Computed values

| crystal | method | mixing enthalpy with respect to F-43m InP and F-43m GaP [meV/atom] |
|---|---|---|
| luzonite-type InGa3P4 | GFN1-xTB (tight binding) | -97.55 |